{"formula": "In5Se5Br3", "sg": "P3m1", "xc": "r2SCAN+rVV10", "volume [Å³/atom]": 29.4}
{"formula": "Ac2SrTe3S3", "sg": "Pmmn", "xc": "r2SCAN+rVV10", "volume [Å³/atom]": 28.9}